First-principles data

We ran rev-vdW-DF2 on C2CsPtRb(11-20) surface [No. 156] (8.2 Å film) and found that its EA is 2.18 eV.

We ran vdW-DF-cx on a (110) film of NiFe (about 10 Å thick ({110} on the underlying cubic axes)) and found that its density of states within about 0.2 eV of the Fermi energy is 1.077 states/eV per atom, its electron spin polarization in an energy window around E_F is -67.87 % and its maximum spin magnetic moment on a single atom is 3.051 Bohr magnetons.

We ran EAM (force field) on Al2Co3Cu2 [No. 160] and found that its bulk modulus B is 90 GPa.

We ran r2SCAN meta-GGA on a cobalt-for-tellurium substitution in γ-tellurium dioxide (1 in 8) and found that its net magnetic moment of the simulation cell (spin only) is 5.001 Bohr magnetons and its maximum spin magnetic moment on a single atom is 3.085 Bohr magnetons.

When Ag3In3Mg(0001) surface [No. 148] (11.1 Å film) is calculated with HSE06 hybrid DFT (remark: doubtful), the density of states within about 0.2 eV of the Fermi energy is 0.308 states/eV per atom.

We ran r2SCAN meta-GGA on a neutral Ge interstitial in GeSi7 [P2/c] (32-atom cell) and found that its maximum change in position of a host atom is 1.426 Å.

We ran PBEsol+DMFT on RuNi5 [Pmmn] and found that its long-time d-shell moment in the paramagnet (maximum over sites) is 0.432 Bohr magnetons, its largest instantaneous d-shell magnetic moment is 1.588 Bohr magnetons and its quasiparticle mass enhancement 1/Z is 1.788.

We ran WC on C3OTi4 [No. 221] (remark: doubtful: it includes the strain energy of another functional's geometry) and found that its alloy formation enthalpy from the Fm-3m parent compounds TiC and TiO is -106.6 meV/atom.

We ran GGA-PBEsol on AsAuPd5 [No. 123] and found that its density of states within about 0.4 eV of the Fermi energy is 0.543 states/eV per atom.

We ran r2SCAN meta-GGA on the (100) surface of SrIr2As2 [I4/mmm] (6.1 Å film) and found that its density of states within about 0.2 eV of the Fermi energy is 0.493 states/eV per atom.

When a neutral arsenic-on-aluminum antisite defect (site 3 of 5) in ordered In0.125Al0.875As [No. 25] (32-atom cell) is calculated with HSE06 hybrid DFT (remark: doubtful), the calculated maximum bandgap in the neighbourhood of the Fermi energy is 0.327 eV.

When BiPSc2 [No. 194] is calculated with PET-OMat-S (machine-learned potential) (remark: without LO-TO splitting), the highest phonon wavenumber at q = 0 (without LO–TO splitting) is 321 cm⁻¹.